First-principles data

r²SCAN gives tetragonal NbO2F (P4_2/m) a magnetization M of 0.0 μ_B/atom.
r2SCANh gives rhombohedral InCrMo2O6 (R3) a magnetization M of 0.3 μ_B/atom.
r²SCAN gives monoclinic Ba2SrFeN3 (P2_1/m) a magnetization M of 0.0 μ_B/atom.
r²SCAN predicts that ZrFe5Ge (P4/nmm) has a magnetization M of 1.9 μ_B/atom.
r²SCAN gives monoclinic Ge2WO5 (Cc) a magnetization M of 0.0 μ_B/atom.
r2SCAN+rVV10 gives orthorhombic CeScCdH7 (Immm) a magnetization M of 0.0 μ_B/atom.
r2SCAN+rVV10 gives hexagonal Pt2TiSiS6 (P6_3/mmc) (remark: the magnetic order is undecided) a magnetization M of 0.0 μ_B/atom.
r²SCAN predicts that hexagonal SrSc12S19 (P6_3/mmc) has a magnetization M of 0.0 μ_B/atom.
r2SCAN+U predicts that monoclinic Sr2YMnO5 (P2_1/m) has a magnetization M of 0.0 μ_B/atom.
r²SCAN predicts that cubic Pt2TiGe (Fm-3m) has a magnetization M of 0.0 μ_B/atom.
r²SCAN gives HfNbCu2 (P-1) a magnetization M of 0.0 μ_B/atom.
r²SCAN predicts that Ba2GeSiP4 (Pbca) has a magnetization M of 0.0 μ_B/atom.
r²SCAN gives LaRh (Cmcm) a magnetization M of 0.0 μ_B/atom.
r²SCAN gives TaPt2B (P6222) a magnetization M of 0.0 μ_B/atom.
PBEsol predicts that monoclinic SrFeAlTiN2 (P2_1/m) (remark: the magnetic order is undecided) has a magnetization M of 0.0 μ_B/atom.
r²SCAN gives PbHfF8 (I-4m2) a magnetization M of 0.0 μ_B/atom.
r²SCAN predicts that tetragonal CaMnSi (P4/nmm) has a magnetization M of 0.0 μ_B/atom.
r²SCAN predicts that tetragonal Mo4RhB4 (P-4m2) (remark: the magnetic order is undecided) has a magnetization M of 0.1 μ_B/atom.
r2SCAN+U predicts that CoScZrO5 (Pbam) has a magnetization M of 0.0 μ_B/atom.
r²SCAN predicts that Ca3Mg2As2S2 (R-3m) has a magnetization M of 0.0 μ_B/atom.
r²SCAN gives orthorhombic Th3Se2S (Immm) a magnetization M of 0.0 μ_B/atom.
r2SCAN+rVV10 gives Ti2VMoTe5 (I4mm) (remark: the magnetic order is undecided) a magnetization M of 0.1 μ_B/atom.
r²SCAN predicts that cubic MgFe3CuAs4 (P-43m) has a magnetization M of 0.0 μ_B/atom.
r2SCAN+rVV10 predicts that NiTiB6N6F6 (P-3) has a magnetization M of 0.0 μ_B/atom.
r2SCAN+rVV10 predicts that orthorhombic BaSi2 has a magnetization M of 0.0 μ_B/atom.
r2SCAN+U+rVV10 gives monoclinic BiCoMn2O6 (P2_1/c) (remark: the magnetic order is undecided) a magnetization M of 0.4 μ_B/atom.
r2SCAN+rVV10 predicts that trigonal InReS3 (P-31m) has a magnetization M of 0.2 μ_B/atom.
r²SCAN predicts that eta-carbide Nb3Cr3C has a magnetization M of 0.0 μ_B/atom.
r2SCAN+U gives tetragonal K5Ti3F14 (P4/mnc) (remark: the magnetic order is undecided) a magnetization M of 0.1 μ_B/atom.
r²SCAN gives hexagonal CoPdSi (P-62m) (remark: the magnetic order is undecided) a magnetization M of 0.0 μ_B/atom.
r²SCAN predicts that monoclinic Sb2N2S3F12 (C2) has a magnetization M of 0.0 μ_B/atom.
r²SCAN gives orthorhombic LaMnFeCrN4 (Pmm2) a magnetization M of 0.0 μ_B/atom.